Task: estimate the DFT (PBEsol) result for IrGd in Cmcm.
Answer: largest spin polarisation along any direction of a current that phonons alone scatter 0.00 %, size of the mean spin polarisation of a current that phonons alone scatter 0.00 % and phonon-limited resistivity at 300 K along the best direction 19.03 μΩ cm

Q: What does DFT (PBEsol) give for Sn4Fe3 in C2/m?
A: The largest spin polarisation along any direction of a current that phonons alone scatter is 0.00 %, the size of the mean spin polarisation of a current that phonons alone scatter is 0.00 % and the phonon-limited resistivity at 300 K along the best direction is 34.78 μΩ cm.

Q: What does DFT (PBEsol) give for Fe2MnGe3 in Cmmm?
A: The largest spin polarisation along any direction of a current that phonons alone scatter is 0.00 %, the size of the mean spin polarisation of a current that phonons alone scatter is 0.00 % and the phonon-limited resistivity at 300 K along the best direction is 16.33 μΩ cm.

Task: estimate the DFT (PBEsol) result for Fe2MnB4 in Immm.
Answer: largest spin polarisation along any direction of a current that phonons alone scatter 0.00 %, size of the mean spin polarisation of a current that phonons alone scatter 0.00 % and phonon-limited resistivity at 300 K along the best direction 61.09 μΩ cm

Task: estimate the DFT (PBEsol) result for Co3FeYB in P6/mmm.
Answer: largest spin polarisation along any direction of a current that phonons alone scatter 0.00 %, size of the mean spin polarisation of a current that phonons alone scatter 0.00 % and phonon-limited resistivity at 300 K along the best direction 126.98 μΩ cm

Task: estimate the DFT (PBEsol) result for Mn2FeSn3 in Cmmm.
Answer: largest spin polarisation along any direction of a current that phonons alone scatter 0.00 %, size of the mean spin polarisation of a current that phonons alone scatter 0.00 % and phonon-limited resistivity at 300 K along the best direction 14.50 μΩ cm

Task: estimate the DFT (PBEsol) result for Mn3Ga2Al in Cmmm.
Answer: largest spin polarisation along any direction of a current that phonons alone scatter 0.00 %, size of the mean spin polarisation of a current that phonons alone scatter 0.00 % and phonon-limited resistivity at 300 K along the best direction 19.03 μΩ cm

Q: What does DFT (PBEsol) give for Mn2LaGe2 in I4/mmm?
A: The largest spin polarisation along any direction of a current that phonons alone scatter is 0.00 %, the size of the mean spin polarisation of a current that phonons alone scatter is 0.00 % and the phonon-limited resistivity at 300 K along the best direction is 177.62 μΩ cm.

Task: estimate the DFT (PBEsol) result for Sn2Mn in I4/mcm.
Answer: largest spin polarisation along any direction of a current that phonons alone scatter 0.00 %, size of the mean spin polarisation of a current that phonons alone scatter 0.00 % and phonon-limited resistivity at 300 K along the best direction 48.40 μΩ cm